Calculated properties

trigonal ordered MoS0.75Se0.75Te0.5 [No. 156], (0001) in-plane biaxial strain of +1.6% by PBE+D3(BJ) -> strain energy 6.490 meV per atom, average of the two in-plane principal stresses (tension taken as positive) 3.402 GPa
NiSi2 [Fm-3m] by r²SCAN (remark: without LO-TO splitting) -> ω_max(Γ) 334 cm⁻¹